- indium gallium zinc oxide [P2/m, No. 10], Al incorporated on the Zn sublattice next to N incorporated on the O sublattice, Ga and Zn ordered in rows, charge +1, spin 1/2, on the O site with 2 Ga and 2 Zn at a mean 2.03 Å, about Cs symmetry, nucleus: In with 6 O at 2.15 to 2.23 Å, 3.19 Å from the atom with the most spin: hybrid DFT (HSE06) indium-115 quadrupole coupling constant eQV_zz/h 130 MHz, asymmetry parameter of the electric-field-gradient (EFG) tensor 0.24, local spin population from Voronoi analysis -0.002 electrons, s-orbital spin population in the atom's PAW sphere -0.001 electrons, N$_{p}$↑ − N$_{p}$↓ in the atom's PAW sphere -0.002 electrons
- bixbyite diindium trioxide [Ia-3, No. 206], Zn incorporated on the In sublattice next to H in an interstitial position, charge +1, spin 1/2, on the In site with 6 O at a mean 2.19 Å, about C1 symmetry, nucleus: In with 6 O at 2.14 to 2.21 Å, 2.16 Å from the atom with the most spin: DD-PBE0 on HSE06 geometries indium-115 quadrupole coupling constant eQV_zz/h -85.5 MHz, local spin population from Voronoi analysis -0.009 electrons